When Pb on Bi's site in YBi3O6 (space group R-3) is calculated with the study of a defect (r²SCAN, against HSE06's band edges), the formation energy of the dopant with the Fermi level at midgap is -0.10 eV.

When Ca on La's site in La3VO7 (space group P63) is calculated with the study of a defect (r²SCAN, against HSE06's band edges, with one trapped carrier's self-interaction removed), the formation energy of the dopant with the Fermi level at midgap is 0.58 eV.

We ran the study of a defect (r²SCAN+rVV10, against HSE06's band edges, with one trapped carrier's self-interaction removed) on beryllium incorporated on the aluminum sublattice in AlRhBr2Cl4 (space group No. 2) and found that its formation energy of the dopant with the Fermi level at midgap is 1.56 eV.

We ran the study of a defect (r²SCAN, against HSE06's band edges, with one trapped carrier's self-interaction removed) on Be on B's site in NaB3CN2 (space group Cmcm) and found that its formation energy of the dopant with the Fermi level at midgap is 1.96 eV.

We ran the study of a defect (r²SCAN, against HSE06's band edges, with one trapped carrier's self-interaction removed) on germanium incorporated on the arsenic sublattice in CsAlAs2S5 (space group No. 1) and found that its formation energy of the dopant with the Fermi level at midgap is 0.91 eV.

When In on Sn's site in Mg3HfSn4I18 (space group P3) is calculated with the study of a defect (r²SCAN+rVV10, against HSE06's band edges, with one trapped carrier's self-interaction removed), the formation energy of the dopant with the Fermi level at midgap is 0.29 eV.

We ran the study of a defect (r²SCAN, against HSE06's band edges) on beryllium incorporated on the boron sublattice in BaB5C2N2H3 (space group No. 36) and found that its formation energy of the dopant with the Fermi level at midgap is 0.89 eV.

When beryllium incorporated on the aluminum sublattice in CsAlTe2 (space group No. 15) is calculated with the study of a defect (r²SCAN+rVV10, against HSE06's band edges, with one trapped carrier's self-interaction removed), the formation energy of the dopant with the Fermi level at midgap is -0.08 eV.

When P on S's site in K2S (space group Fm-3m) is calculated with the study of a defect (r²SCAN+rVV10, against HSE06's band edges), the formation energy of the dopant with the Fermi level at midgap is 0.94 eV.

We ran the study of a defect (r²SCAN, against HSE06's band edges) on Sn on Sb's site in BiSbO3 (space group P21/c) and found that its formation energy of the dopant with the Fermi level at midgap is 1.53 eV.

When lithium incorporated on the zinc sublattice in Rb2Zn2O3 (space group No. 11) is calculated with the study of a defect (r²SCAN, against HSE06's band edges, with one trapped carrier's self-interaction removed), the formation energy of the dopant with the Fermi level at midgap is 0.18 eV.

We ran the study of a defect (r²SCAN+rVV10, against HSE06's band edges) on beryllium incorporated on the boron sublattice in B3S4Br (space group No. 152) and found that its formation energy of the dopant with the Fermi level at midgap is 1.57 eV.

We ran the study of a defect (r²SCAN+rVV10, against HSE06's band edges) on lithium incorporated on the zinc sublattice in ordered Cd0.2Zn0.8Te (space group No. 156) and found that its formation energy of the dopant with the Fermi level at midgap is -0.31 eV.

When Li on Mg's site in Mg3Al2N4 (space group C2/c) is calculated with the study of a defect (r²SCAN, against HSE06's band edges, with one trapped carrier's self-interaction removed), the formation energy of the dopant with the Fermi level at midgap is 0.10 eV.

We ran the study of a defect (r²SCAN+rVV10, against HSE06's band edges, with one trapped carrier's self-interaction removed) on B on Si's site in SiS2 (space group Ibam) and found that its formation energy of the dopant with the Fermi level at midgap is 0.62 eV.

When beryllium incorporated on the aluminum sublattice in YAl3N4 (space group No. 26) is calculated with the study of a defect (r²SCAN, against HSE06's band edges), the formation energy of the dopant with the Fermi level at midgap is 1.65 eV.

When Be on Al's site in Y2Al25N27 (space group F222) is calculated with the study of a defect (r²SCAN, against HSE06's band edges), the formation energy of the dopant with the Fermi level at midgap is 1.11 eV.

We ran the study of a defect (r²SCAN+rVV10, against HSE06's band edges, with one trapped carrier's self-interaction removed) on zinc incorporated on the indium sublattice in indium oxide bromide (InOBr) (space group No. 59) and found that its formation energy of the dopant with the Fermi level at midgap is 1.80 eV.

We ran the study of a defect (r²SCAN, against HSE06's band edges, with one trapped carrier's self-interaction removed) on sodium incorporated on the strontium sublattice in Sr12Ga8Al6O32Te (space group No. 82) and found that its formation energy of the dopant with the Fermi level at midgap is 0.41 eV.

When lithium incorporated on the zinc sublattice in Cd2Zn2PSe2Br (space group No. 7) is calculated with the study of a defect (r²SCAN+rVV10, against HSE06's band edges, with one trapped carrier's self-interaction removed), the formation energy of the dopant with the Fermi level at midgap is 1.34 eV.

We ran the study of a defect (r²SCAN+rVV10, against HSE06's band edges) on lithium incorporated on the zinc sublattice in Zn6As3Br2Cl (space group No. 55) and found that its formation energy of the dopant with the Fermi level at midgap is 1.60 eV.

We ran the study of a defect (r²SCAN+rVV10, against HSE06's band edges) on germanium incorporated on the arsenic sublattice in Bi7As9O24 (space group No. 1) and found that its formation energy of the dopant with the Fermi level at midgap is 0.80 eV.

When calcium incorporated on the lanthanum sublattice in La6WO12 (space group No. 148) is calculated with the study of a defect (r²SCAN, against HSE06's band edges, with one trapped carrier's self-interaction removed), the formation energy of the dopant with the Fermi level at midgap is 0.25 eV.

When Si on P's site in SrCaGaPN4 (space group I-4) is calculated with the study of a defect (r²SCAN, against HSE06's band edges, with one trapped carrier's self-interaction removed), the formation energy of the dopant with the Fermi level at midgap is 0.35 eV.